Simulation summary

r2SCAN+rVV10 predicts that AuAsTe$_2$ (P2) has a K$_0$ of 28 GPa.